Crystal	Symmetry	Method	Remark	Result
Hf$_{7}$Co$_{2}$Bi$_{2}$	#44	r2SCAN	-	L* value 75; color coordinate a* 1; b* (CIELAB color) -1; metric chroma C*$_{ab}$ 2
Ni$_{8}$Cu	#139	r2SCAN	-	volume dependence of the magnetic moment, ∂ln m/∂ln V 0.55; bulk modulus of elasticity 215 GPa
C2H6KNO4S2	P21/c	r2SCAN+rVV10 shifted to the HSE06 gap	-	index of refraction at 589 nm along a principal axis tilted 20° from a 1.61; refractive index along the b axis at 589 nm 1.61; 589 nm refractive index for polarization 38° off the c-axis 1.62
BaCaSiS$_{4}$	#11	r2SCAN+rVV10	-	electron effective mass m$_{e}$* at 9° from c 0.49 m_e; electron eff. mass (9° off the (100) normal) 1.1 m_e; electron effective mass along b 1.1 m_e
Sc7Rh2S2	Imm2	r2SCAN	metallic, and in good metals electrons carry most of the heat	bulk-to-shear modulus ratio 2.10; longitudinal wave speed c$_{L}$ 5.76 km/s; shear wave velocity 3.11 km/s; Debye velocity 3.47 km/s; T$_{D}$ 385 K; minimum phonon thermal conductivity 0.93 W m-1 K-1
Ti$_{4}$CrRh$_{3}$	#123	r2SCAN	-	real permittivity ε′ at 633 nm 3.7; imaginary relative permittivity (2nk) at 633 nm 19
Mg$_{14}$InBi	#187	r2SCAN	-	reflectance at 450 nm 86 %; reflectance at 550 nm 86 %; reflectance at 633 nm 85 %; reflectance at 650 nm 85 %
Au5Si	P1	r2SCAN	-	reflectance at 450 nm 56 %; reflectance at 550 nm 64 %; reflectance at 633 nm 65 %; reflectance at 650 nm 65 %